Calculated properties

We ran GGA-PBE on potassium chlorate(VII) (I4<sub>1</sub>/amd) and found that its D<sub>calc</sub> is 2.15 g/cc, its ΔE vs. competing phases is 57 meV atom⁻¹ and its cohesive energy is 3.08 eV/atom. In the lab, KClO4 (rhombic, Pnma) shows a density of 2.52 g/cm³ (283 K).

We ran r²SCAN on Th<sub>2</sub>MnAl<sub>4</sub> (Cmcm) and found that its D<sub>calc</sub> is 6.66 g/cc, its ΔE vs. competing phases is 28 meV atom⁻¹, its cohesive energy is 4.63 eV/atom and its DOS at E<sub>F</sub> is 0.20 per eV per atom.

We ran GGA-PBE on BePO2F3 (I212121) and found that its D<sub>calc</sub> is 1.75 g/cc, its ΔE vs. competing phases is -50 meV atom⁻¹ and its cohesive energy is 5.12 eV/atom.

We ran r²SCAN on Ru2Os5B4 (R-3m) and found that its D<sub>calc</sub> is 16.06 g/cc, its ΔE vs. competing phases is 44 meV atom⁻¹, its cohesive energy is 7.27 eV/atom and its DOS at E<sub>F</sub> is 0.33 per eV per atom.

We ran GGA-PBEsol on Ca<sub>3</sub>CdSn<sub>2</sub> (P4/mmm) and found that its D<sub>calc</sub> is 4.81 g/cc and its DOS at E<sub>F</sub> is 0.43 per eV per atom.

We ran r2SCAN+rVV10 on Sr<sub>2</sub>AgAuP<sub>2</sub> (Pmma) and found that its D<sub>calc</sub> is 6.57 g/cc, its ΔE vs. competing phases is 5 meV atom⁻¹ and its cohesive energy is 3.96 eV/atom.

When MnPtAs (F-43m) is calculated with GGA-PBE, the D<sub>calc</sub> is 9.95 g/cc, the ΔE vs. competing phases is 178 meV atom⁻¹, the cohesive energy is 4.39 eV/atom and the DOS at E<sub>F</sub> is 0.28 per eV per atom.

When PbC<sub>6</sub>ClF (P1) is calculated with r2SCAN+rVV10, the D<sub>calc</sub> is 4.38 g/cc, the ΔE vs. competing phases is 68 meV atom⁻¹ and the cohesive energy is 6.36 eV/atom.

When EuMn<sub>2</sub>GeSi (I4mm) is calculated with r²SCAN, the D<sub>calc</sub> is 6.46 g/cc, the ΔE vs. competing phases is 3 meV atom⁻¹, the cohesive energy is 3.99 eV/atom and the DOS at E<sub>F</sub> is 0.46 per eV per atom.

When cobalt(II) chromate (Cmcm) is calculated with r2SCAN+U, the D<sub>calc</sub> is 4.07 g/cc and the ΔE vs. competing phases is -40 meV atom⁻¹. In the lab, CoCrO4 (phase not stated) shows a density of 4 g/cm³ (298 K).

When cobalt(II) metavanadate (I4/mmm) is calculated with r²SCAN, the D<sub>calc</sub> is 1.78 g/cc, the ΔE vs. competing phases is 27 meV atom⁻¹ and the cohesive energy is 5.67 eV/atom.

When Tl<sub>2</sub>Zn<sub>3</sub>Se<sub>4</sub> (C222) is calculated with r2SCAN+rVV10, the D<sub>calc</sub> is 6.89 g/cc, the ΔE vs. competing phases is 69 meV atom⁻¹ and the cohesive energy is 2.91 eV/atom.

When BaNi12B6 (R-3m) is calculated with GGA-PBE, the D<sub>calc</sub> is 7.44 g/cc, the ΔE vs. competing phases is -26 meV atom⁻¹, the cohesive energy is 5.40 eV/atom and the DOS at E<sub>F</sub> is 0.51 per eV per atom.

We ran GGA-PBE on Be2PN3 (Cmc21) and found that its D<sub>calc</sub> is 3.17 g/cc, its ΔE vs. competing phases is -155 meV atom⁻¹ and its cohesive energy is 5.44 eV/atom.

When Lu<sub>3</sub>Rh<sub>4</sub>Ge<sub>4</sub> (Immm) is calculated with r²SCAN, the D<sub>calc</sub> is 10.73 g/cc, the ΔE vs. competing phases is 50 meV atom⁻¹, the cohesive energy is 5.51 eV/atom and the DOS at E<sub>F</sub> is 0.44 per eV per atom.

We ran r2SCAN+U on LiNiAlO3 (P3112) and found that its D<sub>calc</sub> is 4.71 g/cc and its ΔE vs. competing phases is 53 meV atom⁻¹.

We ran r²SCAN on KRh<sub>2</sub>Sb<sub>2</sub> (I4/mmm) and found that its D<sub>calc</sub> is 6.43 g/cc, its ΔE vs. competing phases is -53 meV atom⁻¹, its cohesive energy is 3.92 eV/atom and its DOS at E<sub>F</sub> is 0.34 per eV per atom.

When TaReS<sub>2</sub>I<sub>2</sub> (Imm2) is calculated with r2SCAN+rVV10, the D<sub>calc</sub> is 8.07 g/cc and the cohesive energy is 4.87 eV/atom.

We ran r2SCAN+U on Co<sub>3</sub>NaF<sub>8</sub> (P-1, No. 2) and found that its D<sub>calc</sub> is 4.07 g/cc.

When Ba<sub>4</sub>Zr<sub>3</sub>O<sub>10</sub> (I4/mmm) (non-spin-polarized) is calculated with GGA-PBE, the D<sub>calc</sub> is 6.01 g/cc and the cohesive energy is 6.58 eV/atom.

When Li<sub>3</sub>Y<sub>2</sub>MnAs<sub>4</sub> (P-3m1) is calculated with GGA-PBE, the D<sub>calc</sub> is 4.48 g/cc, the ΔE vs. competing phases is 65 meV atom⁻¹, the cohesive energy is 3.80 eV/atom and the DOS at E<sub>F</sub> is 0.26 per eV per atom.

When Ca<sub>2</sub>Ru<sub>3</sub>Rh<sub>3</sub>B<sub>4</sub> (P6/mmm) is calculated with r²SCAN, the D<sub>calc</sub> is 7.79 g/cc, the ΔE vs. competing phases is 24 meV atom⁻¹, the cohesive energy is 5.83 eV/atom and the DOS at E<sub>F</sub> is 0.54 per eV per atom.

When Ag<sub>3</sub>CuS<sub>2</sub> (I4<sub>1</sub>/amd) is calculated with r²SCAN, the D<sub>calc</sub> is 6.81 g/cc, the ΔE vs. competing phases is 29 meV atom⁻¹ and the cohesive energy is 3.20 eV/atom. When Ag3CuS2 (I41/amd) is measured, the density is 6.82 g/cm³ (jalpaite, measured density).

We ran r²SCAN on InSn<sub>4</sub> (P6/mmm) and found that its D<sub>calc</sub> is 7.16 g/cc, its cohesive energy is 2.98 eV/atom and its DOS at E<sub>F</sub> is 0.486 per eV per atom.

We ran r²SCAN on K4Si5 (I4) and found that its D<sub>calc</sub> is 1.71 g/cc, its ΔE vs. competing phases is 81 meV atom⁻¹ and its cohesive energy is 3.02 eV/atom.

We ran GGA-PBE on RhPd<sub>3</sub>Pt<sub>2</sub>Si<sub>3</sub> (Amm2) and found that its D<sub>calc</sub> is 11.37 g/cc, its ΔE vs. competing phases is 1 meV atom⁻¹, its cohesive energy is 5.34 eV/atom and its DOS at E<sub>F</sub> is 0.38 per eV per atom.

We ran r²SCAN on K3Mn4Co4As7 (P4/mmm) and found that its D<sub>calc</sub> is 4.95 g/cc, its cohesive energy is 3.45 eV/atom and its DOS at E<sub>F</sub> is 0.259 per eV per atom.

When Mg<sub>2</sub>PtGe (P6<sub>3</sub>/mmc) is calculated with r2SCAN+rVV10, the D<sub>calc</sub> is 7.40 g/cc, the ΔE vs. competing phases is 210 meV atom⁻¹, the cohesive energy is 3.84 eV/atom and the DOS at E<sub>F</sub> is 0.252 per eV per atom.

When SmTlPb<sub>2</sub> (P4/mmm) is calculated with r²SCAN, the D<sub>calc</sub> is 11.21 g/cc, the ΔE vs. competing phases is -9 meV atom⁻¹ and the DOS at E<sub>F</sub> is 0.34 per eV per atom.

When CrPdPt (P4mm) is calculated with GGA-PBE, the D<sub>calc</sub> is 13.41 g/cc, the ΔE vs. competing phases is -2 meV atom⁻¹, the cohesive energy is 4.68 eV/atom and the DOS at E<sub>F</sub> is 0.95 per eV per atom.

We ran r2SCAN+rVV10 on Rb<sub>2</sub>PtI<sub>2</sub>Cl<sub>4</sub> (I4/mmm) and found that its D<sub>calc</sub> is 4.58 g/cc, its ΔE vs. competing phases is 20 meV atom⁻¹ and its cohesive energy is 3.09 eV/atom.

When double perovskite tricalcium tellurate is calculated with GGA-PBE, the D<sub>calc</sub> is 4.26 g/cc, the ΔE vs. competing phases is 20 meV atom⁻¹ and the cohesive energy is 5.06 eV/atom.